DFT results

According to PBEsol+SOC, Co2Y2O5 (space group P42/m) has a magnetic moment per atom of 0.22 μB/atom.
At the PBEsol level, Mn2La (space group Fd-3m) (remark: not the ground state) shows a magnetic moment per atom of 1.32 μB/atom.